Sn3GeC4 in P-43m by DFT (PBEsol) => volume per atom 14.9 Å3/atom